r2SCAN ΔSCF on r2SCAN+rVV10 geometries gives a C atom (in a molecule with no bond to the surface; bonded to 2 H and 2 C; one of 2 alike) of intact adsorbed BuNH2 on amorphous SiO2 with 4.1 OH per nm² (coverage 0.69 per nm²) (remark: its lab check passed, but had no case like this; one small patch, and a learned potential made the glass; the surface is metastable, as it has a lower form) a C 1s BE (vs. E_vac of the adsorbate-free surface, one-point calibration to experiment) of 289.87 eV.